Within r2SCAN, Li3PSe3S (Cm) is found to have a calculated bandgap of 2.47 eV.
Within PBEsol+DMFT, NiPt (R-3m) (lattice fixed to that of RuPt) is found to have a largest long-lived d-shell local moment in the paramagnetic state of 0.602 μB, a largest instantaneous d-shell magnetic moment of 1.078 μB and a quasiparticle mass enhancement factor m*/m_b of 2.448.
K2TlInCl8 (I-4) (P = 1 GPa) was studied in PET-OMAD-S (machine-learned potential), where its atomic volume equals 28.0 Å³/atom.
Within r2SCAN+D3(BJ), Li2TlGaTe4 (I-4) is found to have a softest optical mode frequency at q = 0 (negative if unstable) of 39.51 cm^-1, an average high-frequency dielectric constant of 7.786 and a long-wavelength index of refraction (isotropic average) of 2.790.
ordered ScSe0.5Te0.5 (R-3m) was studied in SCAN, where its atomic volume equals 22.8 Å³/atom.
ordered Zn0.5Cd0.5SnSb2 (I-4) was studied in r2SCAN, where its formation energy from the elements equals -0.09 eV/atom.
W4Mo3 (R-3m) was studied in PBEsol, where its calculated bandgap equals 0.00 eV.
VTa3 (P4/mmm) was studied in BLYP, where its electronic density of states near the Fermi level (within about 0.2 eV) equals 1.684 states/eV per atom and its ⟨v_F⟩ equals 4.102 10⁵ m/s.
Within r2SCAN+rVV10, MgScIrPt (F-43m) is found to have an atomic volume of 15.9 Å³/atom.
ScYIr4 (F-43m) was studied in PET-MAD-S 1.6 (machine-learned potential), where its modulus of rigidity (Hill average) equals 74.86 GPa, its Young's modulus E in the Hill approximation equals 197.5 GPa, its elastic stiffness constant C11 equals 254.2 GPa, its elastic stiffness constant C12 equals 146.2 GPa, its elastic stiffness constant C44 equals 93.16 GPa and its isotropic Poisson ratio (VRH) equals 0.319.
Within HSE06, Nb10SnPb (C2/m) (ε_[100] = -1.5%, uniaxial) is found to have an atomic volume of 18.4 Å³/atom.
Within rev-vdW-DF2, SrIn5 (P6/mmm) (strained +1.12% in shear between [11-20] and [0001]) is found to have a calculated bandgap of 0.00 eV.
TaPd2Ni (P4/mmm) (-2.4% (001) biaxial strain) was studied in HSE03, where its magnetic moment per atom equals 0.26 μB per atom.
brookite (TiO2) was studied in HSE06, where its calculated bandgap equals 3.88 eV. Experiment gives it a band gap of 3.2 eV (brookite, direct).
ZnInNO (Pmc21) was studied in PBEsol, where its atomic volume equals 13.8 Å³/atom.
ordered Ge0.5Si0.5C (P-4m2) was studied in PBEsol, where its atomic volume equals 11.1 Å³/atom.
MgGaAl (Imma) was studied in r2SCAN, where its atomic volume equals 18.2 Å³/atom.
Within HSE03, Ba2As (I4/mmm) (+1.5% biaxial strain in the (100) plane) is found to have an electronic density of states near the Fermi level (within about 0.2 eV) of 0.421 states/eV per atom, a strain energy E_s of 3.525 meV per atom and an average in-plane normal stress (+ tensile, − compressive) of 1.029 GPa.
Zr2MnVPt4 (Cmmm) was studied in PET-OMat-S (machine-learned potential), where its bulk modulus B equals 136 GPa.
Within LAK, Hf3TiSe5Te3 (P3m1) (at 4 GPa) is found to have an electronic density of states near the Fermi level (within about 0.4 eV) of 0.265 states/eV per atom.
AlBN2 (P3m1) (+1% biaxial strain in the (0001) plane) was studied in PBEsol (remark: without LO-TO splitting), where its highest-frequency Γ mode without LO–TO splitting equals 1018 cm^-1.
Within HSE06, ordered Cd0.6Hg0.4Se (R3m) is found to have a formation energy from the elements of -0.59 eV/atom.
CdAl4P4Se (R3m) was studied in LDA, where its atomic volume equals 21.2 Å³/atom.
LiBF4 (Cmcm) was studied in PBEsol, where its softest optical mode frequency at q = 0 (negative if unstable) equals 26.57 cm^-1.